Simulation summary

DFT (PBEsol) gives the AgHg2BSe4(100) surface in #82 (d_slab = 14.4 Å) an ionisation energy of 5.4 eV.
HSE06 hybrid DFT predicts that the titanium diselenide(001) surface in #227 (d_slab = 5.0 Å) has an ionisation energy of 6.0 eV.
HSE06 hybrid DFT gives the Ga3NAsSb(010) surface in #8 (d_slab = 7.6 Å) an ionisation energy of 5.3 eV.
HISS gives S substituting for Se in a sheet of ScAgP2Se6 (1 in 18) an ionisation energy of 6.7 eV.
TASK predicts that the (110) surface of NaCaP in F-43m (9.5 Å film) has an ionisation energy of 3.7 eV.
DFT (PBEsol) gives the (100) surface of BaGaAlTe4 in P4/nbm (16.8 Å film) an ionisation energy of 5.3 eV.
TPSS predicts that the Rb3TaSe2Po2(110) surface in #42 (d_slab = 21.2 Å) has an ionisation energy of 4.8 eV.
mBEEF predicts that a two-dimensional structure of cadmium iodide in #164 (1L nanosheet) has an ionisation energy of 6.9 eV.